{"compound": "zinc-blende InP", "space_group": "No. 216", "system": "Be incorporated on the In sublattice complexed with Se incorporated on the P sublattice, charge 0, atom: Se with 1 Be at 2.47 Å and 3 In at 2.71 Å, part of the defect", "method": "HSE06 ΔSCF on r²SCAN geometries", "remark": "such values missed their lab check, which had only other elements; one k-point can split like atoms by about 0.3 eV", "core-level Se 3d binding-energy shift (relative to Se on P's site at charge +1) [eV]": -0.34}
{"compound": "2H-WSe2", "system": "W vacancy complexed with H in an interstitial position, 2H polytype, at the measured lattice, charge +1, atom: Se with 1 H at 1.49 Å and 2 W at 2.56 Å, 1.5 Å from the defect", "method": "r²SCAN ΔSCF", "remark": "such values missed their lab check, which had only other elements; the ground state's spin is unsure; less sure, as charge may have moved towards the hole", "core-level Se 3d binding-energy shift (relative to the perfect crystal) [eV]": 0.93, "final-state (screening) part of the Se 3d shift (relative to the perfect crystal) [eV]": 0.15}
{"compound": "sphalerite ZnSe", "system": "Cl incorporated on the Se sublattice complexed with H in an interstitial position, charge 0, atom: Se with 4 Zn at 2.44 to 2.47 Å, 4.0 Å from the defect", "method": "r²SCAN ΔSCF", "remark": "such values missed their lab check, which had only other elements", "core-level Se 3d binding-energy shift (relative to the perfect crystal) [eV]": 0.11, "initial-state part of the Se 3d shift (relative to the perfect crystal) [eV]": 0.10, "final-state (screening) part of the Se 3d shift (relative to the perfect crystal) [eV]": 0.01}
{"compound": "m-ZrO2", "system": "Se incorporated on the O sublattice, charge +2, on the O site with 3 Zr at 2.05 to 2.16 Å, atom: Se with 2 O at 1.92 to 2.28 Å and 6 Zr at 2.52 to 3.52 Å, part of the defect", "method": "HSE06 ΔSCF on r²SCAN geometries", "remark": "such values missed their lab check, which had only other elements", "core-level Se 3d binding-energy shift (relative to Se on O's site at charge 0) [eV]": 2.65}